{"compound": "magnesium aluminate spinel", "system": "substitutional silicon impurity at the oxygen site", "method": "DD-RSH-CAM", "remark": "this charge state isn't settled", "distance from the Si atom to its nearest neighbour, Al (charge -2) [Å]": 2.26, "displacement of the Si atom from the lattice site (charge -2) [Å]": 0.46}
{"compound": "rhombohedral lanthanum aluminate", "system": "substitutional silicon impurity at the oxygen site", "method": "r2SCAN", "distance from the Si atom to its nearest neighbour, Al (charge -2) [Å]": 2.18, "displacement of the Si atom from the lattice site (charge -2) [Å]": 0.04}